Computed values

single Li atom on free-standing ML 1T-PtS2 with a top-bottom S vacancy pair at the shortest possible separation, at the first-order saddle point of the penetration path by r2SCAN+rVV10 → atom–sheet distance, measured from the sheet's mid-plane 0.63 angstrom, Q_B(Li) 0.85 e, local magnetic moment on the Li atom from Hirshfeld partitioning 0.00 μB, total magnetization 1 μB, d_min(Li–S) 2.17 angstrom, d_min(Li–Pt) 2.44 angstrom
electron-impact ion-pair formation of Ca⁺ and O⁻ from gas-phase CaO by CCSD(T)//ωB97X-D3(BJ) (remark: not checked against measurements) → 0 K thermochemical threshold energy 8.66 eV